Computed values

SnPt2SSe5 (P3m1), neutral Se-on-Pt antisite (next to 6 Se), 36-atom cell, from the pure elements
functional: DFT (LDA)
remark: doubtful: it includes the strain energy of another functional's geometry
defect formation enthalpy ΔH_f: 1.48 eV

Pt4Ag (R-3m), neutral Pt vacancy (next to 3 Ag and 9 Pt), 35-atom cell, Ag-rich
functional: DFT (r2SCAN)
defect formation enthalpy ΔH_f: 1.11 eV

KLuO2 (P63/mmc, no. 194), neutral hydrogen at an interstitial site (H_{i}), 32-atom supercell, referenced to the pure elements
functional: hybrid DFT (HSE06)
remark: doubtful: it includes the strain energy of another functional's geometry
defect formation enthalpy ΔH_f: 3.23 eV

CdSn7O8 (Pmm2, no. 25), neutral hydrogen at an interstitial site (H_{i}), 32-atom supercell, referenced to the pure elements
functional: hybrid DFT (HSE06)
remark: doubtful: it includes the strain energy of another functional's geometry
defect formation enthalpy ΔH_f: 0.14 eV

LaCu2O4 (I41/a, no. 88), neutral copper vacancy defect (Vac_{Cu}), 28-atom supercell, referenced to the pure elements
functional: DFT-PBEsol
defect formation enthalpy ΔH_f: 2.64 eV

HfIr6Ga5 (Immm), neutral Ir-on-Ga antisite (next to 6 Ga and 8 Ir), 24-atom cell, from the pure elements
functional: DFT-PBEsol
defect formation enthalpy ΔH_f: 1.46 eV

SrPt4ZnSb (P-1, no. 2), neutral platinum vacancy defect (Vac_{Pt}) (site 3 of 4), 42-atom supercell, referenced to the pure elements
functional: r2SCAN+SOC
remark: doubtful: it includes the strain energy of another functional's geometry
defect formation enthalpy ΔH_f: 1.98 eV

AgCu2I4 (I-4, no. 82), neutral silver vacancy defect (Vac_{Ag}), 35-atom supercell, referenced to the pure elements
functional: DFT (LDA)
remark: doubtful: it includes the strain energy of another functional's geometry
defect formation enthalpy ΔH_f: 0.75 eV

Mg3Y3IrZn2 (P31m, no. 157), neutral zinc vacancy defect (Vac_{Zn}), 27-atom supercell, referenced to the pure elements
functional: hybrid DFT (HSE06)
remark: doubtful: it includes the strain energy of another functional's geometry
defect formation enthalpy ΔH_f: 0.86 eV

In4GaP2Sb3 (P1, no. 1), neutral indium vacancy defect (Vac_{In}) (site 2 of 4), 30-atom supercell, referenced to the pure elements
functional: DFT (LDA)
remark: doubtful: it includes the strain energy of another functional's geometry
defect formation enthalpy ΔH_f: 3.36 eV

In7P5Sb2 (P1, no. 1), neutral phosphorus-on-antimony antisite (P_{Sb}) (site 1 of 2), 28-atom supercell, referenced to the pure elements
functional: PBEsol+D3
remark: doubtful: it includes the strain energy of another functional's geometry
defect formation enthalpy ΔH_f: -0.18 eV

Ca4Bi2Sb (I-42d, no. 122), neutral antimony-on-bismuth antisite (Sb_{Bi}), 28-atom supercell, referenced to the pure elements
functional: MS-PBEl
remark: doubtful: it includes the strain energy of another functional's geometry
defect formation enthalpy ΔH_f: -0.33 eV

HfCoNiSi3 (R3m, no. 160), neutral silicon vacancy defect (Vac_{Si}) (next to 3 Co and 1 Ni), 24-atom supercell, referenced to the pure elements
functional: hybrid DFT (HSE06)
remark: doubtful: it includes the strain energy of another functional's geometry
defect formation enthalpy ΔH_f: 1.94 eV

Co3Ga3Ge (R-3m, no. 166), neutral germanium vacancy defect (Vac_{Ge}), 28-atom supercell, referenced to the pure elements
functional: DFT (r2SCAN)
defect formation enthalpy ΔH_f: 1.20 eV

Cd8Se5Te3 (P3m1), neutral Te vacancy (site 1 of 3), 48-atom cell, from the pure elements
functional: hybrid DFT (HSE06)
defect formation enthalpy ΔH_f: 2.66 eV

InGa6As6Sb (Cm, no. 8), neutral arsenic-on-gallium antisite (As_{Ga}) (site 6 of 6), 42-atom supercell, referenced to the pure elements
functional: optPBE-vdW
remark: doubtful: it includes the strain energy of another functional's geometry
defect formation enthalpy ΔH_f: 1.92 eV

MgCoNi2C (P4/mmm, no. 123), neutral carbon vacancy defect (Vac_{C}), 30-atom supercell, referenced to the pure elements
functional: DFT-PBEsol
defect formation enthalpy ΔH_f: 0.05 eV

SrPO3F (P21/c, no. 14), neutral oxygen vacancy defect (Vac_{O}) (site 2 of 3), 24-atom supercell, referenced to the pure elements
functional: DFT (r2SCAN)
defect formation enthalpy ΔH_f: 4.66 eV

Sr8PtBi5 (I-4, no. 82), neutral bismuth-on-strontium antisite (Bi_{Sr}) (3-fold site), 28-atom supercell, referenced to the pure elements
functional: PET-OMat-S (machine-learned potential)
defect formation enthalpy ΔH_f: 1.63 eV

RbTlBr3 (R-3, no. 148), neutral thallium vacancy defect (Vac_{Tl}) (site 2 of 2), 40-atom supercell, referenced to the pure elements
functional: WC
remark: doubtful: it includes the strain energy of another functional's geometry
defect formation enthalpy ΔH_f: 1.91 eV

CrNi3Te4 (P-43m), neutral Ni-on-Cr antisite, 32-atom cell, from the pure elements
functional: BLYP
remark: doubtful: it includes the strain energy of another functional's geometry
defect formation enthalpy ΔH_f: 0.26 eV

Ta5Nb7 (Cmmm), neutral Nb-on-Ta antisite (site 2 of 3), 24-atom cell, Nb-rich
functional: r2SCAN-L
remark: doubtful: it includes the strain energy of another functional's geometry
defect formation enthalpy ΔH_f: 0.00 eV

MoMnCo2 (P4/mmm, no. 123), neutral molybdenum vacancy defect (Vac_{Mo}), 32-atom supercell, referenced to the pure elements
functional: DFT (r2SCAN)
remark: doubtful
defect formation enthalpy ΔH_f: 2.84 eV

BaGeP2 (I-42d), neutral P vacancy, 32-atom cell, from the pure elements
functional: hybrid DFT (HSE06)
remark: doubtful: it includes the strain energy of another functional's geometry
defect formation enthalpy ΔH_f: 1.56 eV

Ca2Cu3ZnGe4 (P-4m2, no. 115), neutral calcium interstitial (Ca_{i}), 30-atom supercell, referenced to the pure elements
functional: DFT (r2SCAN)
remark: doubtful
defect formation enthalpy ΔH_f: 2.82 eV

Na2HgBr4 (Cmmm, no. 65), neutral mercury interstitial (Hg_{i}), 28-atom supercell, referenced to the pure elements
functional: DFT (LDA)
defect formation enthalpy ΔH_f: 0.54 eV

Co4AsSb3 (Pmm2), neutral Co-on-Sb antisite (site 2 of 3), 32-atom cell, from the pure elements
functional: DFT (r2SCAN)
remark: doubtful: it includes the strain energy of another functional's geometry
defect formation enthalpy ΔH_f: 1.73 eV

Ba2ZnNAs (P21/m, no. 11), neutral nitrogen interstitial (N_{i}), 30-atom supercell, referenced to the pure elements
functional: r2SCAN+D4
remark: doubtful: it includes the strain energy of another functional's geometry
defect formation enthalpy ΔH_f: 0.61 eV

ScTiCu4Al2 (Fddd, no. 70), neutral copper vacancy defect (Vac_{Cu}), 32-atom supercell, referenced to the pure elements
functional: hybrid DFT (HSE06)
remark: doubtful: it includes the strain energy of another functional's geometry
defect formation enthalpy ΔH_f: 0.91 eV

Sr3HfNb2O9 (P4/mmm, no. 123), neutral strontium vacancy defect (Vac_{Sr}) (site 1 of 2), 30-atom supercell, referenced to the pure elements
functional: AM05
remark: doubtful: it includes the strain energy of another functional's geometry
defect formation enthalpy ΔH_f: 2.97 eV

MgLaPtGe2 (I-4m2, no. 119), neutral lanthanum-on-magnesium antisite (La_{Mg}), 25-atom supercell, referenced to the pure elements
functional: DFT (r2SCAN)
defect formation enthalpy ΔH_f: 1.14 eV

Ni6InSn (P-6m2, no. 187), neutral boron at an interstitial site (B_{i}), 24-atom supercell, referenced to the pure elements
functional: DFT-PBEsol
defect formation enthalpy ΔH_f: -0.64 eV